Computed values

crystal	case	method	remark	segregation energy from its most stable site in bulk Rh (negative if bound) (most stable site) [eV]
fcc Rh Σ3(111)[1-10] symmetric tilt GB (coherent twin) with Cu solute	number of solute atoms per unit GB area = 1.33 nm⁻²	RPBE	the same calculation in r2SCAN missed its lab check	-0.09